Calculations on cubic AuZn(110) on orthorhombic InS(100), fit 2 with r²SCAN+rVV10 (remark: this method failed a lab check: work of separation) yield a work of separation per unit area of 0.882 J m-2.
With r²SCAN+rVV10, we obtain for chalcopyrite BeGeAs2 a formation energy of -0.24 eV/atom.
Calculations on I4/mmm Ba4Sb2O(001) on Fm-3m BaO(100) with r²SCAN+rVV10 with HSE06 band edges yield a valence-band offset (Ba4Sb2O minus BaO) of 2.58 eV and a conduction-band offset (Ba4Sb2O minus BaO) of 0.312 eV.
Calculations on Fd-3m YRh2(111) on P-3m1 Ta2C(0001) with r²SCAN+rVV10 yield a work of separation per unit area of 4.09 J m-2, a smallest cross-interface atomic separation of 2.63 angstrom and a work function of YRh2 minus that of Ta2C of -1.70 eV.
With r²SCAN+rVV10 with HSE06 band edges, we obtain for cubic VH2(110)/γ-Sr2GeSe4(010) (remark: this method failed a lab check: a barrier's change between two metals on one substrate) a Φ_Bn of 0.442 eV and a Φ_Bp of 2.19 eV.
With r²SCAN+rVV10 with HSE06 band edges, we obtain for tetragonal CdAs2(100)/tetragonal Sr4P2O(101) a valence-band offset (CdAs2 minus Sr4P2O) of -0.0346 eV and a conduction-band offset (CdAs2 minus Sr4P2O) of -1.03 eV.
Calculations on the Zr(10-10)/monolayer MoSe2 junction with r²SCAN+rVV10 with HSE06 band edges (remark: the sheet didn't stay whole; this method failed a lab check: a barrier's change between two contacts, against spectra) yield a Φ_Bn of 0.835 eV and a Φ_Bp of 0.970 eV.
Calculations on hexagonal AlN(0001)B/trigonal SrMg2N2(0001), fit 2 with r²SCAN+rVV10 with HSE06 band edges yield a valence-band offset (AlN minus SrMg2N2) of 1.12 eV and a conduction-band offset (AlN minus SrMg2N2) of 3.81 eV.
Calculations on fcc Co(111) on hexagonal Hf3Al3C5(0001) with r²SCAN+rVV10 yield a work of separation per unit area of 3.61 J m-2, a smallest cross-interface atomic separation of 2.39 angstrom and a work function of Co minus that of Hf3Al3C5 of 1.86 eV.
With HSE06 + SOC, we obtain for Zn0.5Cd0.5Se/Cd0.625Mg0.375S0.6875Se0.1875Te0.125 on InP(001) a conduction-band offset (Cd0.625Mg0.375S0.6875Se0.1875Te0.125 minus Zn0.5Cd0.5Se) of 0.186 eV, a valence-band offset (Zn0.5Cd0.5Se minus Cd0.625Mg0.375S0.6875Se0.1875Te0.125) of 0.266 eV, a theoretical E_g(Zn0.5Cd0.5Se) of 1.75 eV and a theoretical E_g(Cd0.625Mg0.375S0.6875Se0.1875Te0.125) of 2.20 eV.
With r²SCAN+rVV10, we obtain for β′-TaRu(101) on trigonal Hf2N2S(0001) (remark: this method failed a lab check: work of separation) a work of separation per unit area of 2.99 J m-2.
With r²SCAN+rVV10 with HSE06 band edges, we obtain for Pnma CaSnO3(010) on I-4 ZnIn2Se4(100) a valence-band offset (CaSnO3 minus ZnIn2Se4) of -1.64 eV and a conduction-band offset (CaSnO3 minus ZnIn2Se4) of 0.751 eV.
With a dielectric-dependent hybrid + SOC, we obtain for β-Al1.5Ga0.5O3/β-AlGaO3 on β-AlGaO3(001) (remark: this method failed a lab check: barrier for holes) a valence-band offset (β-Al1.5Ga0.5O3 minus β-AlGaO3) of -0.181 eV.
Calculations on orthorhombic RuP2(101) on anti-bixbyite Mg3P2(100) with r²SCAN+rVV10 yield a work of separation per unit area of 1.56 J m-2, a smallest cross-interface atomic separation of 2.20 angstrom and an interfacial dipole shift of 0.517 eV.
With HSE06 with r²SCAN's spin-orbit shift, we obtain for the Ca(OH)2/PtTeSe vdW heterojunction a theoretical E_g(PtTeSe) of 1.13 eV and a theoretical E_g(Ca(OH)2) of 5.13 eV.
Calculations on a film of Nb(110) on TaN-ended ε-Fe2N-type Ta2N(10−11) with r²SCAN+rVV10 yield an interface separation energy of 3.59 J m-2, a work of adhesion (limited to the metal's work of cohesion) of 3.59 J m-2, an angle of contact of 63.3 deg and an interface distance d_int of 1.79 angstrom.
With r²SCAN, we obtain for RuO2 on SiGe(001) an interfacial energy of -3.57 J m-2.
Calculations on monolayer WS2 on Zn(10-10) with r²SCAN+rVV10 with HSE06 band edges (remark: this method failed a lab check: a barrier's change between two contacts, against spectra) yield a Φ_Bn of 0.688 eV and a Φ_Bp of 1.38 eV.
Calculations on the Si/Si0.71875Ge0.15625Sn0.125 heterojunction, strained to Si (001) with HSE06 + SOC yield a conduction-band offset (Si0.71875Ge0.15625Sn0.125 minus Si) of 0.0153 eV, a valence-band offset (Si minus Si0.71875Ge0.15625Sn0.125) of -0.611 eV, a theoretical E_g(Si) of 1.12 eV and a theoretical E_g(Si0.71875Ge0.15625Sn0.125) of 0.527 eV.
With a dielectric-dependent hybrid + SOC, we obtain for the β-(Al0.25Ga0.75)2O3/β-(Al0.75In0.25)2O3 heterojunction, strained to β-Ga2O3 (010) (remark: this method failed a lab check: barrier for holes) a valence-band offset (β-(Al0.25Ga0.75)2O3 minus β-(Al0.75In0.25)2O3) of 0.304 eV.
Calculations on Ba on InGaAs2(001) with r²SCAN yield an interfacial energy of -2.10 J m-2.
With r²SCAN+rVV10, we obtain for hexagonal Si3N4(10-10) on orthorhombic LaFeO3(001), fit 2 a work of separation per unit area of 2.62 J m-2, a smallest cross-interface atomic separation of 1.65 angstrom and an interfacial dipole shift of 1.50 eV.
With r²SCAN, we obtain for B3 beryllium telluride a shear modulus μ of 43 GPa and a modulus of elasticity of 103 GPa.
Calculations on rock-salt TbAs(100)/rhombohedral RbDyS2(0001) with r²SCAN+rVV10 with HSE06 band edges (remark: this method failed a lab check: a barrier's change between two metals on one substrate; 4f levels left out) yield a Φ_Bn of 2.86 eV and a Φ_Bp of 0.281 eV.